DFT results

- SiBr2Cl2* → SiBr2Cl* + Cl* on the Si-terminated Mo5Si3(110) surface: RPBE//rev-vdW-DF2 (remark: the reactant is unbound in this method, so this means little) activation barrier from the adsorbed reactant 0.76 eV
- layered hexagonal (held flat) AlN with Mg on 25% of the cation sites and Ta on 12.5% of the cation sites, clamped to the wurtzite phase's (0001) plane at +2% biaxial strain, one quasi-random Al30Mg12Ta6N48 cell: HSE06 on r²SCAN+rVV10 geometries (remark: this method missed its lab check) computed band gap (counting any defect levels) 1.66 eV